{"formula": "amorphous indium-gallium oxide (2:1 In:Ga)", "case": "Ga atom (neighbours O at 1.83, 1.85 and 1.90 Å; H at 1.57 Å; nearest metal Ga at 3.04 Å; 1.57 Å from the defect) at an O vacancy holding one H (charge -1; as H on metal; the missing O was bonded to 2 In and 2 Ga; nearest metals In at 1.9 Å, Ga at 1.9 Å, Ga at 2.1 Å, In at 2.6 Å and Ga at 3.5 Å)", "xc": "r²SCAN", "remark": "not checked against measurements; a learned potential made the glass; metals trap two of the electrons, and in HSE06 such forms are almost never as stable as charge +1; without the cell's charged background, about 0.2 eV higher per unit of positive charge; with the core hole its sign may differ", "Ga 1s binding energy shift in the initial-state approximation, relative to the Ga mean in the pristine film [eV]": 0.27, "Ga 1s binding energy shift without final-state effects, relative to the same atom in the absence of the defect [eV]": -0.23}
{"formula": "a-InGaZnO (In:Ga:Zn = 2:3:1)", "case": "Ga atom (bonded to 4 O; 3.45 Å from the defect) at interstitial H (charge -1; as H on metal; nearest metals In at 2.0 Å, In at 2.0 Å, Ga at 2.6 Å, Zn at 3.2 Å and In at 3.3 Å)", "xc": "r²SCAN", "remark": "not checked against measurements; a learned potential made the glass; usually not the lowest form at this charge; without the cell's charged background, about 0.2 eV higher per unit of positive charge; with the core hole its sign may differ", "Ga 1s binding energy shift in the initial-state approximation, relative to the Ga mean in the pristine film [eV]": -0.41, "Ga 1s binding energy shift without final-state effects, relative to the same atom in the absence of the defect [eV]": 0.10}
{"formula": "amorphous gallium-zinc oxide (2:1 Ga:Zn)", "case": "Ga atom (bonded to 4 O; 2.52 Å from the defect) at an O vacancy holding one H (charge +1; as H on metal; the missing O was bonded to 2 Ga and 1 Zn; nearest metals Ga at 1.7 Å, Zn at 2.0 Å, Ga at 2.5 Å, Zn at 2.9 Å and Ga at 3.1 Å)", "xc": "r²SCAN", "remark": "not checked against measurements; a learned potential made the glass; includes a lasting rearrangement of the glass; without the cell's charged background, about 0.2 eV higher per unit of positive charge; with the core hole its sign may differ", "Ga 1s binding energy shift in the initial-state approximation, relative to the Ga mean in the pristine film [eV]": 0.23, "Ga 1s binding energy shift without final-state effects, relative to the same atom in the absence of the defect [eV]": -0.11}
{"formula": "a-InGaZnO (In:Ga:Zn = 2:1:1)", "case": "Ga atom (bonded to 4 O; to 5 O without the defect; 2.30 Å from the defect) at an O vacancy (charge +2; the missing O was bonded to 1 In, 2 Ga and 1 Zn; nearest metals In at 1.9 Å, Ga at 2.2 Å, Zn at 2.2 Å, Ga at 2.3 Å and Zn at 2.9 Å)", "xc": "r²SCAN", "remark": "not checked against measurements; a learned potential made the glass; without the cell's charged background, about 0.2 eV higher per unit of positive charge; with the core hole its sign may differ", "Ga 1s binding energy shift in the initial-state approximation, relative to the Ga mean in the pristine film [eV]": 0.27, "Ga 1s binding energy shift without final-state effects, relative to the same atom in the absence of the defect [eV]": 0.18}
{"formula": "amorphous gallium-zinc oxide (1:5 Ga:Zn)", "case": "Ga atom (with a share of the trapped electrons; neighbours O at 1.89, 1.90 and 2.06 Å; nearest metal Zn at 2.42 Å; 3.33 Å from the defect) at interstitial H (charge -1; as a hydroxyl; nearest metals Ga at 2.4 Å, Zn at 2.4 Å, Zn at 2.8 Å, Zn at 3.0 Å and Zn at 3.1 Å)", "xc": "r²SCAN", "remark": "not checked against measurements; a learned potential made the glass; metals trap two of the electrons, and in HSE06 such forms are almost never as stable as charge +1; includes a lasting rearrangement of the glass; without the cell's charged background, about 0.2 eV higher per unit of positive charge; with the core hole its sign may differ", "Ga 1s binding energy shift in the initial-state approximation, relative to the Ga mean in the pristine film [eV]": 0.13, "Ga 1s binding energy shift without final-state effects, relative to the same atom in the absence of the defect [eV]": 0.11}
{"formula": "a-InGaZnO (In:Ga:Zn = 1:2:1)", "case": "Ga atom (bonded to 4 O and 1 H; to 4 O without the defect; 1.77 Å from the defect) at interstitial H (charge -1; as H on metal; nearest metals Ga at 1.6 Å, Ga at 1.8 Å, Ga at 2.8 Å, In at 3.0 Å and Ga at 3.2 Å)", "xc": "r²SCAN", "remark": "not checked against measurements; a learned potential made the glass; usually not the lowest form at this charge; without the cell's charged background, about 0.2 eV higher per unit of positive charge; with the core hole its sign may differ", "Ga 1s binding energy shift in the initial-state approximation, relative to the Ga mean in the pristine film [eV]": -0.17, "Ga 1s binding energy shift without final-state effects, relative to the same atom in the absence of the defect [eV]": -0.10}
{"formula": "a-InGaZnO (In:Ga:Zn = 1:4:1)", "case": "Ga atom (bonded to 5 O; to 6 O without the defect; 2.41 Å from the defect) at an O vacancy holding one H (charge -1; as H on metal; the missing O was bonded to 3 Ga; nearest metals Ga at 1.5 Å, Ga at 2.1 Å, Ga at 2.4 Å, Ga at 3.7 Å and Ga at 3.8 Å)", "xc": "r²SCAN", "remark": "not checked against measurements; a learned potential made the glass; metals trap two of the electrons, and in HSE06 such forms are almost never as stable as charge +1; without the cell's charged background, about 0.2 eV higher per unit of positive charge; with the core hole its sign may differ", "Ga 1s binding energy shift in the initial-state approximation, relative to the Ga mean in the pristine film [eV]": 0.01, "Ga 1s binding energy shift without final-state effects, relative to the same atom in the absence of the defect [eV]": 0.18}
{"formula": "a-Ga₂O₃", "case": "Ga atom (bonded to 5 O; 3.64 Å from the defect) at interstitial H (charge -1; as a hydroxyl; nearest metals Ga at 2.4 Å, Ga at 2.6 Å, Ga at 3.0 Å, Ga at 3.4 Å and Ga at 3.4 Å)", "xc": "r²SCAN", "remark": "not checked against measurements; a learned potential made the glass; metals trap two of the electrons; includes a lasting rearrangement of the glass; without the cell's charged background, about 0.2 eV higher per unit of positive charge; with the core hole its sign may differ", "Ga 1s binding energy shift in the initial-state approximation, relative to the Ga mean in the pristine film [eV]": 0.00, "Ga 1s binding energy shift without final-state effects, relative to the same atom in the absence of the defect [eV]": 0.14}
{"formula": "amorphous In-Ga-Zn oxide (In:Ga:Zn = 3:2:1)", "case": "Ga atom (neighbours O at 1.84, 1.85 and 1.89 Å; H at 1.53 Å; nearest metal In at 3.00 Å; 1.53 Å from the defect) at interstitial H (charge -1; as H on metal; nearest metals Ga at 1.5 Å, In at 2.3 Å, Ga at 3.4 Å, Ga at 3.7 Å and Zn at 3.8 Å)", "xc": "r²SCAN", "remark": "not checked against measurements; a learned potential made the glass; usually not the lowest form at this charge; includes a lasting rearrangement of the glass; without the cell's charged background, about 0.2 eV higher per unit of positive charge; with the core hole its sign may differ", "Ga 1s binding energy shift in the initial-state approximation, relative to the Ga mean in the pristine film [eV]": 0.20, "Ga 1s binding energy shift without final-state effects, relative to the same atom in the absence of the defect [eV]": -0.05}
{"formula": "amorphous InGaZnO4 of low density (4.75 g/cm³)", "case": "Ga atom (bonded to 4 O; 3.03 Å from the defect) at an O vacancy holding two H (charge 0; as two H on metals; the missing O was bonded to 2 In, 1 Ga and 1 Zn; nearest metals In at 2.0 Å, Ga at 2.3 Å, Zn at 2.6 Å, In at 2.6 Å and Zn at 3.5 Å)", "xc": "r²SCAN", "remark": "not checked against measurements; a learned potential made the glass; includes a lasting rearrangement of the glass; with the core hole its sign may differ", "Ga 1s binding energy shift in the initial-state approximation, relative to the Ga mean in the pristine film [eV]": 0.26, "Ga 1s binding energy shift without final-state effects, relative to the same atom in the absence of the defect [eV]": 0.01}
{"formula": "amorphous indium-gallium oxide (1:1 In:Ga)", "case": "Ga atom (bonded to 5 O; 3.43 Å from the defect) at an O vacancy holding one H (charge +1; as H on metal; the missing O was bonded to 2 In and 2 Ga; nearest metals Ga at 2.1 Å, In at 2.2 Å, Ga at 2.4 Å, In at 2.9 Å and In at 3.4 Å)", "xc": "r²SCAN", "remark": "not checked against measurements; a learned potential made the glass; the structure isn't a minimum in HSE06; without the cell's charged background, about 0.2 eV higher per unit of positive charge; with the core hole its sign may differ", "Ga 1s binding energy shift in the initial-state approximation, relative to the Ga mean in the pristine film [eV]": 0.35, "Ga 1s binding energy shift without final-state effects, relative to the same atom in the absence of the defect [eV]": 0.10}
{"formula": "a-InGaZnO (In:Ga:Zn = 3:1:2)", "case": "Ga atom (bonded to 4 O; 3.42 Å from the defect) at interstitial H (charge -1; as H on metal; nearest metals Zn at 1.7 Å, In at 1.8 Å, In at 2.8 Å, In at 2.8 Å and Ga at 3.4 Å)", "xc": "r²SCAN", "remark": "not checked against measurements; a learned potential made the glass; usually not the lowest form at this charge; without the cell's charged background, about 0.2 eV higher per unit of positive charge; with the core hole its sign may differ", "Ga 1s binding energy shift in the initial-state approximation, relative to the Ga mean in the pristine film [eV]": 0.07, "Ga 1s binding energy shift without final-state effects, relative to the same atom in the absence of the defect [eV]": 0.09}
{"formula": "amorphous gallium-zinc oxide (1:1 Ga:Zn)", "case": "Ga atom (bonded to 4 O; 3.21 Å from the defect) at an O vacancy (charge +2; the missing O was bonded to 2 Ga and 2 Zn; nearest metals Ga at 2.2 Å, Zn at 2.4 Å, Zn at 2.5 Å, Ga at 2.6 Å and Ga at 3.2 Å)", "xc": "r²SCAN", "remark": "not checked against measurements; a learned potential made the glass; without the cell's charged background, about 0.2 eV higher per unit of positive charge; with the core hole its sign may differ", "Ga 1s binding energy shift in the initial-state approximation, relative to the Ga mean in the pristine film [eV]": -0.01, "Ga 1s binding energy shift without final-state effects, relative to the same atom in the absence of the defect [eV]": 0.34}
{"formula": "amorphous indium-gallium oxide (1:5 In:Ga)", "case": "Ga atom (bonded to 4 O; 2.90 Å from the defect) at interstitial H (charge -1; as a hydroxyl; nearest metals Ga at 2.5 Å, In at 2.7 Å, Ga at 2.7 Å, Ga at 2.9 Å and Ga at 2.9 Å)", "xc": "r²SCAN", "remark": "not checked against measurements; a learned potential made the glass; metals trap two of the electrons, and in HSE06 such forms are almost never as stable as charge +1; without the cell's charged background, about 0.2 eV higher per unit of positive charge; with the core hole its sign may differ", "Ga 1s binding energy shift in the initial-state approximation, relative to the Ga mean in the pristine film [eV]": 0.12, "Ga 1s binding energy shift without final-state effects, relative to the same atom in the absence of the defect [eV]": 0.08}
{"formula": "amorphous In-Ga oxide (In:Ga = 1:2)", "case": "Ga atom (bonded to 4 O; to 5 O without the defect; 2.40 Å from the defect) at an O vacancy (charge 0; the missing O was bonded to 1 In and 2 Ga; nearest metals Ga at 1.7 Å, In at 1.8 Å, Ga at 2.4 Å, Ga at 3.4 Å and Ga at 3.4 Å)", "xc": "r²SCAN", "remark": "not checked against measurements; a learned potential made the glass; it may ionize in a larger cell; with the core hole its sign may differ", "Ga 1s binding energy shift in the initial-state approximation, relative to the Ga mean in the pristine film [eV]": 0.65, "Ga 1s binding energy shift without final-state effects, relative to the same atom in the absence of the defect [eV]": 0.38}